Computed values

Task: estimate the r²SCAN result for a B interstitial defect in monoclinic hafnium(IV) oxide in P21/c.
Answer: shortest B–O bond length, q = -3 1.42 angstrom